Formula  System  Method  Remark  Result
ZrS2 (0001)/Ga3PO7 (11-20)  -  r2SCAN+rVV10 with HSE06 band edges  -  valence offset (film less substrate) 2.36 eV; conduction offset (film less substrate) -1.44 eV
Ta3Be on amorphous HfO2  -  r²SCAN  a learned potential made the glass; this method failed a lab check: effective work function on HfO₂  effective work function 3.746 eV
P4/nmm AgLaOS(001) on F-43m ZnS(110)  -  r2SCAN+rVV10  -  work of separation 0.63 J/m²; shortest distance across 2.33 Å; interface dipole 0.55 eV
Na (110)/TaN-ended TaN (10−11) (tungsten carbide structure)  -  r2SCAN+rVV10  -  work of separation 1.12 J/m²; work of adhesion (at most twice the metal's surface energy) 0.53 J/m²; contact angle 0 degrees; spacing 2.20 Å
Au with Bi in solid solution (750 K)  -  r²SCAN  -  free energy of segregation to grain boundaries -0.439 eV; segregation energy at the deepest site -0.752 eV; volume added per dissolved atom 11.326 Å³
ZrGe2 (001)/AgGaTe2 (101) Schottky contact  -  r2SCAN+rVV10 with HSE06 band edges  this method failed a lab check: a barrier's change between two metals on one substrate  electron barrier 0.27 eV; hole barrier 0.79 eV
Sr2TiO4 (001)/ZrSe2 (0001)  -  r2SCAN+rVV10 with HSE06 band edges  -  valence offset (film less substrate) -0.04 eV; conduction offset (film less substrate) 2.65 eV
F-43m InSb(100) on Fm-3m LaP(100)  -  r2SCAN+rVV10  -  work of separation 0.92 J/m²; shortest distance across 2.46 Å; interface dipole 1.18 eV
P63mc AlN(11-20) on C2/c Nb2O5(100)  -  r2SCAN+rVV10 with HSE06 band edges  -  valence offset (film less substrate) 0.67 eV; conduction offset (film less substrate) 2.20 eV
largely disordered LaPt/Al2O3 stack, with 4.5 O/nm² at the interface  -  r2SCAN with HSE06 band edges  a learned potential made the glass; doubtful  hole barrier 4.78 eV
ZnTe (110) covered by HfSi  -  r2SCAN with HSE06 band edges  this method failed a lab check: a barrier's change between two contacts on one III–V crystal; this method failed a lab check: a barrier's change between two nitrides or other such compounds on Si or Ge  electron barrier 0.89 eV; hole barrier 1.07 eV
type-B CoSi2(111)/Si(111) interface with Ga substituted for Si  2D concentration of 1.95×10¹⁴ atoms per cm²  r²SCAN  the contact is strongly strained; an idealized interface; this method failed its lab check  segregation energy (from the interior of Si) -0.73 eV; segregation energy (from the interior of CoSi2) -0.60 eV; partition energy (inside CoSi2 less inside Si) -0.13 eV
4H-SiC (000-1) covered by VPt3  -  r²SCAN  -  interface energy 0.62 J/m²
PdAs2 (100)/BaZnOS (010)  -  r2SCAN+rVV10  this method failed a lab check: work of separation  work of separation 0.65 J/m²
WSi2N4/ZrNCl bilayer  -  r2SCAN+rVV10 with HSE06 band edges  this method failed a lab check: barrier for holes  hole barrier from the lower sheet into the upper -1.774 eV
TaSi2 (0001)/YB12 (111)  -  r2SCAN+rVV10  -  shortest distance across 2.07 Å
Cu2ZnSnSe4 (100)/Ca3WO6 (001)  -  r2SCAN+rVV10  -  work of separation 0.90 J/m²; shortest distance across 1.86 Å; interface dipole 1.88 eV
TaN (10-11) [P-6m2]/rhombohedral MoS2 (0001) Schottky contact  -  r2SCAN+rVV10 with HSE06 band edges  this method failed a lab check: a barrier's change between two metals on one substrate  electron barrier 0.65 eV; hole barrier 0.76 eV
ZnSnP2 (100)/InP (100), lattice match 2  -  r2SCAN+rVV10 with HSE06 band edges  not checked against measurements  valence offset (film less substrate) 0.18 eV; conduction offset (film less substrate) 0.52 eV
crystalline Hf3Nb/HfO2 stack, with 4.5 O/nm² at the interface  -  r²SCAN  a learned potential made the glass; this method failed its lab check  effective work function 3.606 eV
SbW/Al2O3 stack  -  r2SCAN with HSE06 band edges  a learned potential made the glass; doubtful  hole barrier 3.698 eV
PdGa5 on 4H-SiC(000-1)  -  r2SCAN with HSE06 band edges  this method failed its lab check  electron barrier 2.40 eV; hole barrier 0.73 eV
Cu (100)/Y2O3 (110)  -  r2SCAN+rVV10  -  shortest distance across 2.00 Å; interface dipole 2.29 eV
K (110)/LaLuO3 (001)  -  r2SCAN+rVV10  -  shortest distance across 2.59 Å; interface dipole 0.15 eV
P4/nmm LaOCl(001) on Fm-3m VN(100)  -  r2SCAN+rVV10  this method missed its lab check  static permittivity of the film's bulk crystal along the normal 10.5; electronic permittivity of the film's bulk crystal along the normal 3.95
Ag (001)/ZrC (001) (rock salt structure)  -  r2SCAN+rVV10  -  work of separation 1.57 J/m²; work of adhesion (at most twice the metal's surface energy) 1.57 J/m²; contact angle 78 degrees; spacing 2.43 Å
SrMg2Bi2 (0001)/MgGeAs2 (110)  -  r2SCAN+rVV10  -  work of separation 0.72 J/m²; shortest distance across 2.51 Å; interface dipole -1.12 eV
Cu(111) on La2SiO5(100) (X1 oxyorthosilicate structure)  -  r2SCAN+rVV10 with HSE06 band edges  -  electron barrier 2.79 eV
WSeS/Mo0.75W0.25Se2 bilayer  -  HSE06 with r2SCAN's spin-orbit shift  -  calculated lower sheet's gap 1.776 eV; calculated upper sheet's gap 1.904 eV
InVO4 (010)/MgAl2Se4 (0001)  -  r2SCAN+rVV10 with HSE06 band edges  -  valence offset (film less substrate) -3.78 eV; conduction offset (film less substrate) -1.09 eV
amorphous Al0.8In0.2O1.5 on 4H-SiC  -  r2SCAN with hybrid band edges  a learned potential made the glass; this method failed a lab check: barrier for electrons  electron barrier -0.454 eV
BaZrO3 (100)/WN (10-10)  -  r2SCAN+rVV10  an idealized interface; this method failed its lab check  inverse interface capacitance with frozen ions 1.3 m²/F; added equivalent oxide thickness with frozen ions 0.5 Å